Relaxed structures from a DFT study of these cases:
- the reaction Si(tfac)2* + Htfac(g) → Si(tfac)3* + H* (on O) (tfac = trifluoroacetylacetonate) at a top Si atom (originally bonded to 4 O) on amorphous SiO2 with 1.4 free OH per nm²
- a top Si atom (originally bonded to 4 O) carrying 2 tfac (the surface has 2 H on its O atoms; tfac = trifluoroacetylacetonate) on amorphous SiO2 with 1.4 free OH per nm²
- a top Si atom (originally bonded to 4 O) carrying 3 tfac (the surface has 3 H on its O atoms; tfac = trifluoroacetylacetonate) on amorphous SiO2 with 1.4 free OH per nm²

They can include metastable forms and reference structures, such as a clean host or a free molecule. Learned potentials proposed many of the starting structures, and made any amorphous part.

A slab (C15F9H23O64Si29), relaxed in r2SCAN+rVV10 with the first 34 atoms held:
140
Lattice="12.0481 0 0 -0.1842 12.0409 0 0 0 30" pbc="T T F"
H 6.495 8.504 6
H 1.397 2.37 6.221
H 5.891 4.253 6.189
H 11.44 11.547 6.236
O 0.269 11.591 6.618
O 0.771 2.226 6.933
O 8.161 3.645 7.092
H 10.633 4.226 7.212
Si 6.606 3.958 7.436
Si 6.571 8.685 7.449
Si 0.771 0.764 7.654
O 7.192 10.182 7.744
H 2.94 4.14 7.884
Si 9.444 3.98 8.027
O 5.941 2.668 8.148
O 7.549 7.546 8.092
O 5.076 8.57 8.086
O 2.237 0.405 8.21
O 6.488 5.182 8.481
O 9.145 0.083 8.704
O 11.695 0.874 8.784
O 9.067 5.368 8.81
O 3.884 10.753 8.875
O 9.703 2.679 8.951
Si 7.654 6.183 8.968
Si 7.948 10.878 9.001
Si 3.326 0.06 9.346
Si 10.2 1.178 9.301
Si 4.285 9.267 9.312
O 8.806 9.659 9.647
O 2.968 8.441 9.835
O 6.863 11.426 10.101
O 5.329 9.28 10.562
O 2.308 11.819 10.685
Si 3.051 4.29 9.377
O 4.469 1.136 9.634
Si 5.367 2.453 9.622
O 3.116 5.881 9.565
O 4.425 3.69 10.031
O 1.826 3.652 10.237
O 6.701 2.313 10.526
O 7.342 6.415 10.537
Si 2.897 7.049 10.635
O 10.339 1.054 10.884
O 1.471 6.898 11.342
Si 9.117 9.441 11.262
O 9.071 3.192 11.619
O 11.735 3.176 11.655
Si 1.289 3.35 11.749
O 4.147 7.1 11.683
O 10.558 10.026 11.664
Si 7.047 11.524 11.7
Si 7.66 2.453 11.785
O 9.002 7.903 11.796
Si 10.431 2.304 11.929
Si 5.043 8.441 11.947
Si 7.652 6.982 12.021
Si 1.963 0.289 12.149
O 7.979 10.279 12.076
O 8.119 0.85 12.21
O 1.948 1.933 12.238
O 6.471 7.984 12.505
O 0.283 11.786 12.47
H 10.789 6.781 12.592
O 5.73 11.785 12.59
O 1.552 4.664 12.708
O 11.368 6.015 12.665
Si 0.921 6.201 12.708
O 4.22 9.404 12.911
O 6.794 3.012 12.985
Si 11.22 10.717 12.996
O 7.744 5.824 13.143
O 2.806 11.701 13.234
O 10.324 1.647 13.369
O -0.058 9.521 13.778
Si 9.089 0.605 13.907
O 1.383 7.224 13.894
Si 3.532 10.433 13.942
O 9.975 11.349 13.873
H 4.934 5.885 14.024
Si 5.948 11.991 14.247
O 7.544 11.632 14.42
Si 7.05 2.641 14.56
Si 1.062 8.669 14.61
Si 7.087 5.651 14.675
O 5.565 6.225 14.663
O 2.43 9.56 14.734
O 5.913 1.475 14.811
O 8.464 1.892 14.798
O 4.765 11.05 14.847
O 7.029 4.094 15.231
H 8.261 9.855 15.242
H 8.199 7.385 15.605
F 0.419 11.791 15.577
O 8.011 6.428 15.713
O 8.477 9.087 15.787
O 0.519 8.348 16.089
H 5.922 9.063 16.11
H 11.811 8.862 16.4
O 10.43 10.313 16.883
C 0.027 11.994 16.851
H 4.519 8.497 17.032
C 10.621 11.565 17.049
F 0.4 1.244 17.13
C 5.519 8.916 17.114
H 11.787 6.081 17.321
C 9.854 0.457 17.384
H 6.529 0.838 17.446
H 10.161 5.395 17.356
O 9.938 7.946 17.357
Si 8.883 9.374 17.395
H 10.128 1.495 17.486
O 7.934 10.907 17.477
C 8.513 0.077 17.569
H 5.476 9.899 17.585
F 0.828 11.269 17.638
H 7.791 2.095 17.654
C 7.482 1.085 17.913
C 6.434 8.012 17.863
C 10.912 5.913 17.956
F 5.713 3.798 18.09
H 4.98 6.523 18.134
O 7.644 8.435 18.124
C 6.02 6.776 18.287
C 10.355 7.228 18.332
H 11.181 5.32 18.825
C 6.869 5.764 18.826
H 7.326 1.054 18.997
O 8.082 5.755 18.977
O 9.418 9.804 19.067
C 6.106 4.462 19.205
C 10.366 7.711 19.653
F 6.872 3.626 19.912
F 4.996 4.707 19.925
C 9.939 8.985 19.909
H 10.749 7.095 20.449
F 10.912 10.664 21.229
C 10.086 9.606 21.292
F 8.903 10.039 21.744
F 10.585 8.745 22.185

A slab (C15F9H23O64Si29), relaxed in r2SCAN+rVV10 with the first 34 atoms held:
140
Lattice="12.0481 0 0 -0.1842 12.0409 0 0 0 30" pbc="T T F"
H 6.495 8.504 6
H 1.397 2.37 6.221
H 5.891 4.253 6.189
H 11.44 11.547 6.236
O 0.269 11.591 6.618
O 0.771 2.226 6.933
O 8.161 3.645 7.092
H 10.633 4.226 7.212
Si 6.606 3.958 7.436
Si 6.571 8.685 7.449
Si 0.771 0.764 7.654
O 7.192 10.182 7.744
H 2.94 4.14 7.884
Si 9.444 3.98 8.027
O 5.941 2.668 8.148
O 7.549 7.546 8.092
O 5.076 8.57 8.086
O 2.237 0.405 8.21
O 6.488 5.182 8.481
O 9.145 0.083 8.704
O 11.695 0.874 8.784
O 9.067 5.368 8.81
O 3.884 10.753 8.875
O 9.703 2.679 8.951
Si 7.654 6.183 8.968
Si 7.948 10.878 9.001
Si 3.326 0.06 9.346
Si 10.2 1.178 9.301
Si 4.285 9.267 9.312
O 8.806 9.659 9.647
O 2.968 8.441 9.835
O 6.863 11.426 10.101
O 5.329 9.28 10.562
O 2.308 11.819 10.685
Si 3.046 4.287 9.377
O 4.473 1.134 9.636
Si 5.37 2.453 9.623
O 3.109 5.877 9.57
O 4.418 3.684 10.033
O 1.813 3.642 10.229
O 6.711 2.327 10.523
O 7.333 6.396 10.538
Si 2.888 7.049 10.637
O 10.371 1.07 10.884
O 1.461 6.88 11.344
Si 9.116 9.437 11.262
O 9.087 3.198 11.632
O 11.727 3.241 11.707
O 4.133 7.105 11.689
O 10.554 10.031 11.667
Si 7.053 11.528 11.7
Si 7.668 2.456 11.786
Si 1.306 3.353 11.754
O 8.975 7.907 11.767
Si 10.445 2.302 11.941
Si 5.039 8.442 11.948
Si 7.652 6.984 12.016
Si 1.958 0.278 12.15
O 7.98 10.285 12.078
O 8.133 0.856 12.198
O 1.93 1.924 12.233
H 10.952 5.39 12.363
O 6.459 7.971 12.508
O 0.279 11.781 12.468
O 5.737 11.802 12.589
O 1.619 4.659 12.701
Si 0.962 6.195 12.737
O 11.404 6.1 12.825
O 4.222 9.413 12.911
O 6.804 3.013 12.986
Si 11.222 10.705 13
O 7.749 5.821 13.138
O 2.805 11.702 13.235
O 10.341 1.641 13.376
O -0.04 9.529 13.788
Si 9.099 0.599 13.913
O 1.427 7.232 13.898
Si 3.535 10.437 13.947
O 9.981 11.345 13.881
H 4.962 5.919 13.99
Si 5.954 11.999 14.246
O 7.55 11.638 14.417
Si 7.061 2.645 14.563
Si 1.073 8.67 14.616
Si 7.099 5.654 14.673
O 5.573 6.217 14.668
O 2.441 9.565 14.748
O 5.923 1.482 14.815
O 8.478 1.895 14.793
O 4.771 11.059 14.846
O 7.049 4.097 15.232
H 8.291 9.852 15.237
H 8.225 7.383 15.598
F 0.418 11.805 15.586
O 8.023 6.43 15.712
O 8.486 9.087 15.793
O 0.532 8.339 16.094
H 5.938 9.03 16.069
H 11.798 8.819 16.393
O 10.43 10.316 16.895
C 0.028 11.996 16.863
H 4.527 8.494 16.997
C 5.53 8.907 17.075
C 10.622 11.567 17.06
F 0.402 1.244 17.152
H 11.777 6.078 17.347
C 9.853 0.461 17.389
H 6.529 0.845 17.434
H 10.15 5.398 17.379
O 9.945 7.952 17.373
Si 8.884 9.377 17.401
H 10.127 1.498 17.492
H 5.494 9.9 17.526
O 7.933 10.91 17.478
C 8.511 0.081 17.571
F 0.83 11.265 17.642
H 7.791 2.099 17.656
C 6.435 8.01 17.844
C 7.479 1.089 17.91
C 10.901 5.913 17.981
F 5.687 3.811 18.061
H 4.978 6.52 18.094
O 7.641 8.436 18.121
C 6.015 6.775 18.265
C 10.344 7.23 18.352
C 6.855 5.762 18.817
H 11.165 5.32 18.851
H 7.314 1.054 18.992
O 8.065 5.753 18.986
O 9.406 9.807 19.078
C 6.085 4.46 19.183
C 10.331 7.707 19.675
F 6.847 3.612 19.88
F 4.978 4.703 19.907
C 9.902 8.982 19.928
H 10.691 7.085 20.477
C 10.005 9.59 21.321
F 10.796 10.675 21.289
F 8.799 9.976 21.753
F 10.513 8.733 22.212

A slab (C15F9H23O64Si29), relaxed in r2SCAN+rVV10 with the first 34 atoms held:
140
Lattice="12.0481 0 0 -0.1842 12.0409 0 0 0 30" pbc="T T F"
H 6.495 8.504 6
H 1.397 2.37 6.221
H 5.891 4.253 6.189
H 11.44 11.547 6.236
O 0.269 11.591 6.618
O 0.771 2.226 6.933
O 8.161 3.645 7.092
H 10.633 4.226 7.212
Si 6.606 3.958 7.436
Si 6.571 8.685 7.449
Si 0.771 0.764 7.654
O 7.192 10.182 7.744
H 2.94 4.14 7.884
Si 9.444 3.98 8.027
O 5.941 2.668 8.148
O 7.549 7.546 8.092
O 5.076 8.57 8.086
O 2.237 0.405 8.21
O 6.488 5.182 8.481
O 9.145 0.083 8.704
O 11.695 0.874 8.784
O 9.067 5.368 8.81
O 3.884 10.753 8.875
O 9.703 2.679 8.951
Si 7.654 6.183 8.968
Si 7.948 10.878 9.001
Si 3.326 0.06 9.346
Si 10.2 1.178 9.301
Si 4.285 9.267 9.312
O 8.806 9.659 9.647
O 2.968 8.441 9.835
O 6.863 11.426 10.101
O 5.329 9.28 10.562
O 2.308 11.819 10.685
Si 3.052 4.291 9.373
O 3.108 5.882 9.543
O 4.466 1.138 9.635
Si 5.366 2.456 9.623
O 4.425 3.693 10.027
O 1.83 3.65 10.237
O 6.693 2.315 10.538
O 7.347 6.413 10.54
Si 2.903 7.043 10.623
O 10.336 1.047 10.885
O 1.473 6.887 11.328
Si 9.118 9.441 11.26
O 9.076 3.193 11.603
O 11.738 3.167 11.647
Si 1.291 3.349 11.747
O 4.155 7.091 11.656
O 10.566 10.015 11.669
Si 7.049 11.526 11.699
Si 7.661 2.466 11.789
O 9.002 7.905 11.795
Si 10.429 2.303 11.923
Si 5.038 8.426 11.943
Si 7.648 6.989 12.024
Si 1.964 0.289 12.146
O 7.994 10.292 12.076
O 8.113 0.858 12.219
O 1.948 1.93 12.243
O 6.474 7.997 12.504
O 0.281 11.792 12.481
H 10.789 6.778 12.558
O 5.728 11.776 12.584
O 1.543 4.659 12.711
O 11.37 6.016 12.658
Si 0.924 6.197 12.694
O 4.201 9.388 12.903
O 6.829 3.046 12.999
Si 11.214 10.719 12.995
O 7.755 5.852 13.165
O 2.794 11.694 13.24
O 10.317 1.656 13.368
O -0.056 9.552 13.816
Si 9.081 0.612 13.908
O 1.382 7.232 13.873
Si 3.534 10.423 13.934
O 9.981 11.36 13.88
Si 5.944 11.999 14.239
O 7.539 11.633 14.423
O 5.542 6.141 14.521
Si 7.055 2.65 14.573
Si 1.066 8.661 14.609
Si 7.086 5.651 14.676
O 2.431 9.562 14.748
O 5.903 1.488 14.77
O 8.464 1.885 14.815
O 4.765 11.047 14.837
O 7.055 4.1 15.26
H 4.984 5.963 15.284
H 8.206 9.978 15.362
H 0.344 11.971 15.423
O 7.974 6.446 15.745
H 8.102 7.413 15.682
O 8.395 9.211 15.919
O 0.533 8.324 16.09
H 11.784 8.794 16.378
C 0.313 11.74 16.493
H 0.955 10.88 16.675
H 5.936 10.183 16.82
O 10.564 10.237 16.843
C 10.957 11.45 16.89
H 0.875 0.575 17.019
H 11.273 5.823 17.083
C 10.293 0.458 17.278
H 10.663 1.47 17.298
F 4.85 4.806 17.285
F 6.902 1.288 17.413
O 9.858 7.936 17.369
H 9.635 5.313 17.498
Si 8.965 9.47 17.476
C 8.986 0.204 17.617
O 8.224 11.107 17.633
H 4.526 9.53 17.669
C 5.584 9.765 17.762
F 8.617 2.539 17.867
C 10.547 5.768 17.897
C 8.07 1.341 18.07
H 4.7 7.3 18.125
C 6.38 8.554 18.107
C 10.19 7.138 18.315
C 5.773 7.336 18.258
O 7.668 8.696 18.298
C 5.473 4.884 18.497
C 6.439 6.103 18.545
H 5.729 10.534 18.523
F 6.099 3.731 18.695
H 10.929 5.173 18.722
O 7.61 5.886 18.803
O 9.678 9.807 19.107
F 7.812 1.209 19.377
F 4.495 4.99 19.418
C 10.269 7.576 19.649
C 10.059 8.9 19.932
H 10.564 6.892 20.427
C 10.31 9.461 21.327
F 11.252 10.416 21.273
F 9.194 10.012 21.816
F 10.722 8.52 22.183

A slab (C15F9H23O64Si29), relaxed in r2SCAN+rVV10 with the first 34 atoms held:
140
Lattice="12.0481 0 0 -0.1842 12.0409 0 0 0 30" pbc="T T F"
H 6.495 8.504 6
H 1.397 2.37 6.221
H 5.891 4.253 6.189
H 11.44 11.547 6.235
O 0.269 11.591 6.618
O 0.771 2.226 6.933
O 8.161 3.645 7.092
H 10.633 4.226 7.212
Si 6.606 3.958 7.436
Si 6.571 8.685 7.449
Si 0.771 0.764 7.654
O 7.192 10.182 7.744
H 2.94 4.14 7.884
Si 9.444 3.98 8.027
O 5.941 2.668 8.148
O 7.549 7.546 8.092
O 5.076 8.57 8.086
O 2.237 0.405 8.21
O 6.488 5.182 8.481
O 9.145 0.083 8.704
O 11.695 0.874 8.784
O 9.067 5.368 8.81
O 3.884 10.753 8.875
O 9.703 2.679 8.951
Si 7.654 6.183 8.968
Si 7.948 10.878 9.001
Si 3.326 0.06 9.346
Si 10.2 1.178 9.301
Si 4.285 9.267 9.312
O 8.806 9.659 9.647
O 2.968 8.441 9.835
O 6.863 11.426 10.101
O 5.329 9.28 10.562
O 2.308 11.819 10.685
Si 3.019 4.285 9.367
O 3.146 5.877 9.517
Si 5.356 2.477 9.619
O 4.483 1.13 9.655
O 4.368 3.673 10.031
O 1.78 3.655 10.232
O 6.703 2.519 10.49
O 7.325 6.421 10.531
Si 2.874 7.03 10.588
O 10.391 1.059 10.889
O 1.402 6.785 11.186
Si 9.158 9.477 11.265
O 9.115 3.206 11.714
O 4.081 7.122 11.682
O 10.632 9.98 11.709
Si 7.118 11.587 11.691
Si 7.663 2.494 11.757
O 11.744 3.154 11.79
Si 1.299 3.332 11.759
O 8.976 7.952 11.764
Si 5.036 8.42 11.935
O 8.074 0.937 12.011
Si 10.427 2.248 11.995
Si 7.676 7.011 11.991
O 8.065 10.355 12.088
Si 2.014 0.274 12.163
O 1.974 1.917 12.255
O 6.433 7.908 12.534
Si 0.986 6.192 12.638
O 0.374 11.717 12.556
O 1.625 4.651 12.703
O 5.846 11.75 12.688
O 11.441 6.158 12.796
O 6.789 3.048 12.971
O 4.29 9.402 12.958
O 7.887 5.841 13.076
Si 11.291 10.637 13.054
O 2.907 11.735 13.247
O 10.401 1.572 13.444
H 10.963 5.568 13.4
O 1.643 7.308 13.638
O 0.046 9.485 13.906
Si 3.651 10.478 13.961
O 10.131 11.26 14.002
Si 6.098 12.034 14.306
Si 9.359 0.617 14.39
F 4.188 3.789 14.386
Si 7.09 2.714 14.529
F 3.79 5.89 14.5
Si 1.245 8.597 14.544
O 9.705 4.796 14.648
Si 8.171 5.374 14.602
O 7.699 11.759 14.56
O 8.541 2.086 14.807
H 9.789 3.846 14.818
O 2.531 9.613 14.788
O 5.999 1.523 14.864
O 4.873 11.091 14.904
H 0.736 0.283 15.134
O 7.133 4.219 15.167
C 3.673 4.751 15.165
H 2.827 2.482 15.344
H 5.136 8.093 15.309
O 8.031 6.697 15.53
C 1.97 3.072 15.638
C 2.214 4.423 15.593
O 1.425 5.402 15.896
O 10.149 0.696 15.997
C 1.142 0.775 16.025
C 0.839 2.254 15.95
O 0.824 7.96 15.972
H 2.208 0.566 16.058
H 10.798 1.571 16.102
O 11.708 2.64 16.129
H 10.513 11.945 16.083
H 8.668 6.8 16.239
F 4.446 4.814 16.275
C 5.206 8.194 16.394
H 5.752 9.098 16.646
O 3.118 7.175 16.658
H 5.764 7.314 16.727
H 0.669 0.339 16.909
Si 1.42 6.813 17.014
C 3.854 8.162 16.991
F 9.471 4.222 17.543
O 11.799 6.343 17.519
C 3.408 9.125 17.918
H 4.031 9.973 18.149
C 11.467 5.322 18.201
O 2.156 5.657 18.236
F 9.302 6.289 18.179
C 9.956 5.138 18.384
O 1.37 7.996 18.393
C 2.205 8.952 18.555
H 3.344 3.399 18.789
C 0.259 4.408 18.798
C 1.637 4.636 18.8
F 0.606 10.568 19.162
H 11.892 3.562 19.323
C 2.587 3.732 19.503
F 9.678 4.731 19.633
C 1.727 9.962 19.592
F 2.635 10.918 19.833
H 2.088 2.874 19.944
H 3.111 4.294 20.28
F 1.445 9.359 20.753

A slab (C15F9H23O64Si29), relaxed in r2SCAN+rVV10 with the first 34 atoms held:
140
Lattice="12.0481 0 0 -0.1842 12.0409 0 0 0 30" pbc="T T F"
H 6.495 8.504 6
H 1.397 2.37 6.221
H 5.891 4.253 6.189
H 11.44 11.547 6.235
O 0.269 11.591 6.618
O 0.771 2.226 6.933
O 8.161 3.645 7.092
H 10.633 4.226 7.212
Si 6.606 3.958 7.436
Si 6.571 8.685 7.449
Si 0.771 0.764 7.654
O 7.192 10.182 7.744
H 2.94 4.14 7.884
Si 9.444 3.98 8.027
O 5.941 2.668 8.148
O 7.549 7.546 8.092
O 5.076 8.57 8.086
O 2.237 0.405 8.21
O 6.488 5.182 8.481
O 9.145 0.083 8.704
O 11.695 0.874 8.784
O 9.067 5.368 8.81
O 3.884 10.753 8.875
O 9.703 2.679 8.951
Si 7.654 6.183 8.968
Si 7.948 10.878 9.001
Si 3.326 0.06 9.346
Si 10.2 1.178 9.301
Si 4.285 9.267 9.312
O 8.806 9.659 9.647
O 2.968 8.441 9.835
O 6.863 11.426 10.101
O 5.329 9.28 10.562
O 2.308 11.819 10.685
Si 3.062 4.286 9.369
O 3.171 5.877 9.531
O 4.478 1.128 9.639
Si 5.375 2.448 9.625
O 4.423 3.674 10.037
O 1.825 3.651 10.221
O 6.709 2.327 10.534
O 7.323 6.408 10.535
Si 2.872 7.032 10.595
O 10.364 1.055 10.882
O 1.399 6.809 11.19
Si 9.117 9.453 11.262
O 9.097 3.182 11.642
O 11.751 3.182 11.701
Si 1.31 3.354 11.741
O 4.072 7.119 11.694
O 10.564 10.029 11.681
Si 7.05 11.537 11.702
Si 7.679 2.447 11.789
O 8.961 7.933 11.773
Si 10.451 2.286 11.945
Si 5.022 8.422 11.942
Si 7.661 6.984 12.009
Si 1.974 0.292 12.147
O 7.975 10.29 12.08
O 8.135 0.851 12.194
O 1.965 1.934 12.237
O 6.417 7.896 12.535
O 0.303 11.774 12.481
Si 0.944 6.203 12.63
O 5.74 11.817 12.608
O 1.61 4.672 12.678
O 11.399 6.148 12.706
O 4.251 9.411 12.937
O 6.833 3.013 13.003
Si 11.241 10.704 13.006
O 7.871 5.823 13.1
O 2.829 11.72 13.233
O 10.364 1.591 13.371
H 10.88 5.665 13.379
O 1.561 7.303 13.675
O -0.028 9.538 13.834
Si 9.121 0.573 13.946
Si 3.562 10.461 13.944
O 9.998 11.3 13.917
Si 5.979 12.024 14.263
O 7.562 11.647 14.425
Si 1.136 8.632 14.527
Si 7.123 2.653 14.572
O 9.724 4.918 14.556
Si 8.165 5.382 14.651
O 5.958 1.514 14.849
O 8.521 1.885 14.806
H 3.396 5.612 14.754
O 2.45 9.598 14.756
H 3.681 3.859 14.945
O 4.784 11.083 14.865
O 7.207 4.139 15.213
H 9.529 9.47 15.218
H 10.172 4.441 15.287
H 2.012 2.48 15.45
C 3.267 4.751 15.41
H 4.968 7.968 15.353
F 0.576 0.579 15.472
H 8.47 7.372 15.643
C 1.315 3.263 15.715
C 1.822 4.55 15.731
O 7.87 6.588 15.675
O 9.567 8.659 15.742
O 0.567 8.099 15.937
H 10.508 8.463 15.861
O 1.071 5.576 16.022
C 0.025 2.85 16.122
H 3.821 4.957 16.33
F 10.689 0.907 16.396
C 11.96 1.322 16.379
O 11.075 3.522 16.396
C 5.051 8.115 16.431
O 2.861 7.306 16.609
H 5.638 9.005 16.644
H 5.591 7.242 16.812
C 3.704 8.166 17.046
Si 1.161 6.993 17.062
F 0.44 1.04 17.588
O 11.53 6.647 17.595
H 9.108 6.26 17.802
H 9.353 4.513 18.062
C 3.382 9.077 18.061
C 11.097 5.668 18.288
O 1.876 5.919 18.337
O 1.166 8.279 18.343
C 9.627 5.516 18.399
H 4.115 9.797 18.387
C 2.13 9.062 18.631
F 3.083 3.497 18.85
C 1.256 4.973 18.946
C 11.953 4.773 18.963
H 9.328 5.594 19.447
F 0.69 10.758 19.402
H 11.532 3.94 19.503
C 2.205 4.05 19.701
C 1.767 10.045 19.743
F 2.765 10.895 20.009
F 1.559 3.065 20.331
F 2.903 4.743 20.613
F 1.482 9.374 20.869

A slab (C15F9H23O64Si29), relaxed in r2SCAN+rVV10 with the first 34 atoms held:
140
Lattice="12.0481 0 0 -0.1842 12.0409 0 0 0 30" pbc="T T F"
H 6.495 8.504 6
H 1.397 2.37 6.221
H 5.891 4.253 6.189
H 11.44 11.547 6.235
O 0.269 11.591 6.618
O 0.771 2.226 6.933
O 8.161 3.645 7.092
H 10.633 4.226 7.212
Si 6.606 3.958 7.436
Si 6.571 8.685 7.449
Si 0.771 0.764 7.654
O 7.192 10.182 7.744
H 2.94 4.14 7.884
Si 9.444 3.98 8.027
O 5.941 2.668 8.148
O 7.549 7.546 8.092
O 5.076 8.57 8.086
O 2.237 0.405 8.21
O 6.488 5.182 8.481
O 9.145 0.083 8.704
O 11.695 0.874 8.784
O 9.067 5.368 8.81
O 3.884 10.753 8.875
O 9.703 2.679 8.951
Si 7.654 6.183 8.968
Si 7.948 10.878 9.001
Si 3.326 0.06 9.346
Si 10.2 1.178 9.301
Si 4.285 9.267 9.312
O 8.806 9.659 9.647
O 2.968 8.441 9.835
O 6.863 11.426 10.101
O 5.329 9.28 10.562
O 2.308 11.819 10.685
Si 2.992 4.281 9.379
Si 5.354 2.485 9.618
O 3.047 5.872 9.578
O 4.478 1.137 9.657
O 4.36 3.683 10.023
O 1.76 3.634 10.246
O 6.718 2.527 10.465
O 7.403 6.386 10.559
Si 2.883 7.054 10.638
O 10.375 1.059 10.887
Si 9.141 9.499 11.252
O 1.454 6.912 11.36
O 10.599 10.092 11.6
O 4.133 7.112 11.677
Si 7.091 11.591 11.689
Si 7.653 2.506 11.753
O 9.123 3.191 11.757
Si 1.304 3.325 11.783
O 9.03 7.978 11.772
O 11.757 3.103 11.859
Si 5.095 8.404 11.945
O 8.042 0.941 12.011
Si 10.421 2.213 12.028
Si 7.775 6.979 12.024
O 8.028 10.346 12.09
Si 2.021 0.292 12.153
O 2.038 1.936 12.276
O 6.49 7.851 12.527
O 0.323 11.845 12.477
O 1.616 4.654 12.723
Si 0.977 6.19 12.727
O 5.799 11.765 12.657
O 11.422 6.141 12.753
O 6.734 3.109 12.915
Si 11.282 10.718 12.934
O 4.333 9.37 12.979
O 8.142 5.866 13.148
O 2.86 11.671 13.233
O 10.405 1.464 13.44
H 10.915 5.647 13.412
O 0.131 9.525 13.593
O 1.528 7.196 13.917
Si 3.642 10.439 13.961
O 10.108 11.195 13.975
Si 6.23 0.01 14.276
Si 9.313 0.565 14.375
H 0.273 0.9 14.487
Si 7.08 2.743 14.458
Si 1.162 8.687 14.503
O 7.636 11.704 14.536
O 8.485 2.032 14.641
Si 8.246 5.443 14.734
O 5.971 1.557 14.811
O 2.508 9.578 14.779
H 9.444 9.555 14.811
O 4.837 11.11 14.892
O 9.833 4.995 14.997
O 7.214 4.216 15.145
H 1.875 0.979 15.293
C 0.818 1.218 15.376
H 10.476 8.607 15.435
O 9.521 8.776 15.389
F 3.566 5.684 15.465
C 0.591 2.659 15.575
O 11.426 3.071 15.56
H 8.373 7.477 15.571
O 7.818 6.675 15.676
H 2.67 3.16 15.823
C 1.657 3.533 15.806
O 0.318 8.448 15.895
C 1.413 4.858 16.031
O 0.252 5.432 16.03
O 9.833 0.609 16.069
H 0.371 0.678 16.216
H 0.411 7.544 16.218
Si 10.714 4.486 16.322
C 2.647 5.688 16.421
F 2.353 6.95 16.744
O 9.412 3.454 16.903
H 9.137 10.332 16.966
H 7.498 10.935 17.019
C 9.13 0.416 17.119
O 10.202 5.917 17.26
C 8.499 11.075 17.442
F 3.194 5.125 17.522
C 8.85 2.817 17.838
O 11.586 3.863 17.883
H 10.674 8.567 17.916
C 8.726 1.451 17.992
F 7.543 4.726 18.325
C 10.718 6.504 18.272
H 9.114 7.874 18.323
H 8.426 10.924 18.519
C 10.173 7.849 18.575
C -0.034 4.582 18.841
H 8.16 1.131 18.855
C 8.195 3.722 18.9
C 11.718 5.909 19.056
F 1.726 3.054 19.224
H 10.35 8.137 19.609
F 7.348 3.07 19.705
F 9.164 4.255 19.684
C 0.805 3.794 19.846
H 0.084 6.433 19.902
F 0.008 2.965 20.541
F 1.427 4.596 20.718
